Crystal; Symmetry; Method; Remark; net magnetic moment μ [Bohr magnetons per atom]
LiTi2S4; Fd-3m; r2SCAN meta-GGA; doubtful; 0.12